First-principles data

K$_2$AgAuTe$_2$ (P$\bar{6}$m2)
functional: GGA-PBEsol
lowest optical phonon at the zone centre (negative if imaginary): 32.25 cm⁻¹

Mg$_3$Zn$_2$In, (110)-oriented film, about 9 Å thick (on the ordered crystal's own axes)
functional: HSE
remark: doubtful
density of states within about 0.2 eV of the Fermi level: 0.411 states/eV per atom

PdCo$_3$SiGe$_3$(010) slab (Cm), 7.1 Å film
functional: SevenNet-l3i5 (machine-learned potential)
surface energy: 1.10 J/m²

Cs$_2$MgI$_4$ (I4/mmm), neutral Mg vacancy, 35-atom cell, from the pure elements
functional: GGA-PBEsol
formation energy: 4.61 eV

NiCu (R-3m), (10-11) surface, 8.5 Å film
functional: MEAM (force field)
surface energy: 1.51 J/m²

Cd$_3$Zn$_4$S$_7$ (Cm), neutral Zn vacancy (site 2 of 4), 28-atom cell
functional: r²SCAN+D3(BJ)
remark: doubtful: the moment doesn't fit the electron count, so bands are partly filled on this k-mesh
computed widest gap near the Fermi level: 1.980 eV
computed gap between filled and empty levels: 0.000 eV

Ti$_3$AlC (R$\bar{3}$m), Ni-on-Al substitution, 1 in 7
functional: GGA-PBEsol
density of states within about 0.4 eV of the Fermi level: 0.659 states/eV per atom

IrAl$_3$ (P6$_3$/mmc), Ga-on-Al substitution (11-fold site), 16.7% Ga
functional: DFT-LDA
density of states within about 0.4 eV of the Fermi level: 0.248 states/eV per atom

Mg3BeCd2Se6 (P1)
functional: GGA-PBEsol
volume: 24.9 Å³ per atom

Ag2Te3Mo3O16 (C2), neutral Ag interstitial, 24-atom cell, from the pure elements
functional: LAK
remark: doubtful: it includes the strain energy of another functional's geometry
formation energy: 2.20 eV

Ba$_4$AgGe (C2/c), neutral C interstitial defect, 24-atom cell
functional: r²SCAN
remark: doubtful: the average over energy may be far from the value at the Fermi level itself, and can even change the other way
density of states within about 0.4 eV of the Fermi level: 0.834 states/eV per atom

Sc$_2$IrPt(110) slab (P4/mmm), 4.5 Å film
functional: MACE-MPA-0 (machine-learned potential)
surface energy: 1.31 J/m²

BaPt$_2$P (I4$_1$/amd), neutral Pt antisite on the P site, 32-atom cell, from the pure elements
functional: GGA-PBEsol
formation energy: 2.07 eV

Au$_3$Ag$_4$Sn$_2$ (C2/m)
functional: r²SCAN
formation energy: -0.02 eV per atom

ordered InAs$_{0.2}$Sb$_{0.8}$(100) slab (Imm2), 9.1 Å film
functional: r²SCAN
electron affinity: 3.77 eV

Pt$_4$SSe$_4$Te$_3$ (Cm)
functional: HSE
density of states within about 0.4 eV of the Fermi level: 0.182 states/eV per atom

Co$_2$NbGe$_2$ (I4/mmm)
functional: GGA-PBEsol
elastic Debye temperature: 420.0 K

Mg$_3$Zn$_2$Sn (P4/mmm)
functional: r²SCAN
remark: doubtful
density of states within about 0.4 eV of the Fermi level: 0.292 states/eV per atom

ordered BeSe$_{0.5}$Te$_{0.5}$ (P$\bar{4}$m2)
functional: DD-RSH-CAM
computed widest gap near the Fermi level: 2.903 eV
computed gap between filled and empty levels: 2.903 eV

Ba2LaRuO6 (R-3), Br substituting for O, 1 in 18
functional: MACE-MPA-0 (machine-learned potential)
remark: not the ground state; doubtful
substitution energy: 2.21 eV

Sc3RuAl2 (P4/mmm), Ni substituting for Ru, 1 in 4
functional: DFT-LDA
density of states within about 0.4 eV of the Fermi level: 0.480 states/eV per atom

Y2Pt4InGa (P-3m1), (10-10) surface, 11.5 Å film
functional: optB86b-vdW
remark: doubtful: it includes the strain energy of another functional's geometry
surface energy: 1.85 J/m²

MnGe2 (I4/mcm)
functional: r²SCAN
lattice constant a: 5.987 Å
lattice constant c: 5.007 Å

Ag$_2$Bi$_2$O$_2$SSe (P4mm), P-on-Se substitution, 1 in 4
functional: BEEF-vdW
remark: doubtful: it includes the strain energy of another functional's geometry
substitution energy: 1.70 eV